First-principles data

compound, symmetry, case, method, result
orthorhombic Co5B16, "Pmma, No. 51", -, r²SCAN, calculated band gap 0.00 eV
tetragonal Cu2ZnNiTe4, "I-42m, No. 121", "wavelength: 633, thickness: 10", r²SCAN+rVV10, "a* (CIE 1976 L*a*b*) 13; color coordinate b* 54; chroma in the L*a*b* color space 55; flat-surface absorptance averaged over the solar spectrum 42 %; T_vis (daylight, 10 nm thick film) 76 %"